We ran DFT-r2SCAN on TaSr3O6 (space group #12) and found that its volume dependence of the magnetic moment, ∂ln m/∂ln V is 0.28 and its bulk modulus is 101 GPa.
When Co5SiB2 (space group #140) is calculated with DFT-r2SCAN, the volume dependence of the magnetic moment, ∂ln m/∂ln V is 0.97 and the bulk modulus is 246 GPa.
We ran DFT-r2SCAN on Zn2PtCo (space group #225) and found that its volume dependence of the magnetic moment, ∂ln m/∂ln V is 0.98 and its bulk modulus is 160 GPa.
When Zr4CoS8 (space group #12) is calculated with DFT-r2SCAN, the volume dependence of the magnetic moment, ∂ln m/∂ln V is 0.47 and the bulk modulus is 58.2 GPa.
We ran DFT-r2SCAN on RhNi7Fe4 (space group #2) and found that its volume dependence of the magnetic moment, ∂ln m/∂ln V is 0.62 and its bulk modulus is 199 GPa.
When Rh3MgY4O12 (space group #2) is calculated with DFT-r2SCAN, the volume dependence of the magnetic moment, ∂ln m/∂ln V is 0.13 and the bulk modulus is 190 GPa.
We ran DFT-r2SCAN on Zn3Rh4Mn (space group #47) and found that its volume dependence of the magnetic moment, ∂ln m/∂ln V is 0.66 and its bulk modulus is 191 GPa.
We ran r²SCAN+U on Cr4Cu3SrO12 (space group #204) and found that its volume dependence of the magnetic moment, ∂ln m/∂ln V is 0.55 and its bulk modulus is 221 GPa.
When V10Ge7 (space group #162) is calculated with DFT-r2SCAN, the volume dependence of the magnetic moment, ∂ln m/∂ln V is 8.53 and the bulk modulus is 123 GPa.
When CuPd6Mn (space group #225) is calculated with DFT-r2SCAN, the volume dependence of the magnetic moment, ∂ln m/∂ln V is 0.31 and the bulk modulus is 168 GPa.
We ran r²SCAN+U on tetragonal strontium chromite (space group #123) and found that its volume dependence of the magnetic moment, ∂ln m/∂ln V is 0.84 and its bulk modulus is 188 GPa. Experimentally, SrCrO3 (perovskite, Pm-3m) has a bulk modulus of 178 GPa (298 K, high-pressure x-ray diffraction).
We ran DFT-r2SCAN on Ti2CrS4 (space group #12) and found that its volume dependence of the magnetic moment, ∂ln m/∂ln V is 1.23 and its bulk modulus is 75.5 GPa.
We ran DFT-r2SCAN on Cu2Pt3Pd (space group #164) and found that its volume dependence of the magnetic moment, ∂ln m/∂ln V is 0.90 and its bulk modulus is 219 GPa.
We ran DFT-r2SCAN on ZnCo2HfY (space group #44) and found that its volume dependence of the magnetic moment, ∂ln m/∂ln V is 2.86 and its bulk modulus is 116 GPa.
We ran DFT-r2SCAN on IrRuTiHf (space group #216) and found that its volume dependence of the magnetic moment, ∂ln m/∂ln V is 6.39 and its bulk modulus is 213 GPa.
When V7Ga (space group I4/mmm) is calculated with DFT-r2SCAN, the volume dependence of the magnetic moment, ∂ln m/∂ln V is 3.65 and the bulk modulus is 158 GPa.
We ran DFT-r2SCAN on Ni9ScGe2 (space group #123) and found that its volume dependence of the magnetic moment, ∂ln m/∂ln V is 1.96 and its bulk modulus is 194 GPa.
When InPtCoZr (space group #216) is calculated with DFT-r2SCAN, the volume dependence of the magnetic moment, ∂ln m/∂ln V is 0.47 and the bulk modulus is 160 GPa.
We ran DFT-r2SCAN on Y6ScAl2 (space group C2/m) and found that its volume dependence of the magnetic moment, ∂ln m/∂ln V is -0.23 and its bulk modulus is 49.2 GPa.
When Al3CuZr2 (space group #166) is calculated with DFT-r2SCAN, the volume dependence of the magnetic moment, ∂ln m/∂ln V is 0.91 and the bulk modulus is 124 GPa.
When VAg2BaS4 (space group #23) is calculated with DFT-r2SCAN, the volume dependence of the magnetic moment, ∂ln m/∂ln V is -0.58 and the bulk modulus is 39.0 GPa.
When pyrite-type cobalt ditelluride is calculated with DFT-r2SCAN, the volume dependence of the magnetic moment, ∂ln m/∂ln V is 1.51 and the bulk modulus is 69.9 GPa.
We ran DFT-r2SCAN on Zn15Fe (space group #187) and found that its volume dependence of the magnetic moment, ∂ln m/∂ln V is 0.79 and its bulk modulus is 98.2 GPa.
We ran DFT-r2SCAN on MnBiAg2S4 (space group #31) and found that its volume dependence of the magnetic moment, ∂ln m/∂ln V is 0.78 and its bulk modulus is 42.3 GPa.